Simulation summary

monoclinic Ag2CaBr4 in C2/m; GFN1-xTB (tight binding); volume 29.1 Å³/atom
MgPd5Cu2 in I4/mmm; PET-MAD-S 1.6 (machine-learned potential); frequency of the lowest Γ-point optical mode (negative values denote imaginary frequencies) 104.2 cm-1